Formula; Case; Theory; Nearest-neighbor Mg-Mo distance (shortest) [angstrom]; q_Bader(Mg solute) [e]; Solute-induced expansion normal to the boundary (relative to the clean boundary) [angstrom]
Mg-doped Σ19 (116)[11̄0] symmetric tilt grain boundary of bcc Mo; substitutional at Mo site, 1.63 solute atoms/nm²; DFT-r2SCAN; 2.72; 1.56; 0.02